Calculated properties

ωB97X predicts that CuHg2AlSe4 in No. 82 has a theoretical minimum direct band gap of 4.975 eV.